DFT results

PET-OMat-S (machine-learned potential) gives WAs2 [Cmc21] a lowest q = 0 optical phonon frequency ν_opt (minus sign if imaginary) of 117.7 1/cm.

r2SCAN meta-GGA predicts that an iodine dopant on a tellurium site (site 2 of 2) in Ge7S3Se2Te2 [P1] (1 of 4 replaced) (remark: doubtful: it includes the strain energy of another functional's geometry) has a ΔE_sub of 0.97 eV.